First-principles data

[DFT-r2SCAN] AlLa (space group Pbcm): d_NN(Al–Al) = 2.76 angstrom, d_NN(La–Al) = 3.23 angstrom
[DFT-r2SCAN] Mg4NiAg (space group P4/mmm): E_form = -0.10 eV atom⁻¹
[r²SCAN+U] VMgF6 (space group C2/m): energy above the hull (EAH) = 0.0 meV per atom, ρ = 3.02 g/cm³
[r²SCAN+U] Sr2CeCrO6 (space group P21/c): hole effective density of states (Nv) at 300 K = 2.4e+20 per cm³, energy separation to the next valence band of the same spin = 0.00 eV, E_VBM − E_VBM(opposite spin) = 0.71 eV
[DFT-r2SCAN] Mn3Rh4Al (space group Pmmm): G = 97.5 GPa, modulus of elasticity in tension = 249 GPa, Poisson's ratio (μ) = 0.28, ρ = 9.09 g/cm³, modulus of hydrostatic compression = 185 GPa, universal elastic anisotropy index = 0.19
[DFT-r2SCAN] NbCr3Ga2C2 (space group P3m1): magnetization = 0.17 T, degree of spin polarisation at the Fermi energy = -15 %
[DFT-r2SCAN] RbTlCO3 (space group C2/m): 2p-projected electron count per C site in the occupied bands = 1.4, band center ε_2p − E_VBM of occupied C states = -5.81 eV, 2p-projected electron count per O site in the occupied bands = 4.8, band center ε_2p − E_VBM of occupied O states = -3.00 eV
[r²SCAN+U] Fe3CoBi4O12 (space group P1): average partial charge on bismuth by Bader partitioning = 1.95 e, average partial charge on cobalt by Bader partitioning = 1.70 e, average partial charge on iron by Bader partitioning = 1.90 e, average partial charge on oxygen by Bader partitioning = -1.27 e
[DFT-r2SCAN] La2Pt4Al3Si (space group P-4m2): E_form = -1.19 eV atom⁻¹
[DFT-r2SCAN] YAlSn (space group Cmcm): intraband plasma frequency = 3.93 eV, square root of the mean-square Fermi velocity = 6.65 ×10⁵ m/s, bulk resistivity × electron mean free path = 22.5 ×10⁻¹⁶ Ω m², smallest intraband plasma frequency = 3.31 eV, largest principal plasma frequency = 4.27 eV, figure of merit ρλ along the optimal transport axis = 18.2 ×10⁻¹⁶ Ω m²
[DFT-r2SCAN] Au2ScCa (space group P4/mmm): magnitude of e²qQ/h at the Sc site = 7.92 MHz, highest zero-field quadrupole resonance frequency of the Sc nuclei = 1.70 MHz
[r²SCAN+rVV10] OsLi2CsBr8 (space group P-1): electron density-of-states effective mass = 8.4 m_0, effective density of states in the conduction band at 300 K = 6.1e+20 per cm³, separation between the lowest conduction band and the next one of the same spin = 0.07 eV, hole effective mass = 12 m_0, hole density-of-states effective mass = 13 m_0, hole effective density of states (Nv) at 300 K = 1.2e+21 per cm³
[r²SCAN shifted to the HSE06 gap] Zr3SiO8 (space group I-42m): n_o(589 nm) = 2.11, refractive index along the c axis at 589 nm = 2.05
[DFT-r2SCAN] Zn2PtCaGe (space group Imm2): N(E_F) = 0.43 per eV per atom
[DFT-r2SCAN] Rh4WLi3 (space group I4/mmm): optical absorption per unit volume of a small spherical particle in water between 400 and 700 nm = 11 μm²/μm³, optical absorption per unit volume of a small spherical particle in water between 700 and 1350 nm = 3.7 μm²/μm³
[DFT-r2SCAN] InNi6Ti (space group P-6m2): magnitude of e²qQ/h at the In site = 6.43 MHz, highest zero-field quadrupole resonance frequency of the In nuclei = 0.991 MHz